Computed values

r2SCAN+rVV10 gives Bi2NiS5 in P-1 an atomic volume of 24 Å^3/atom.
DFT (PBEsol) predicts that the (116) B2Fe2Y surface in I4/mmm has a surface energy σ of 2.4 J m⁻².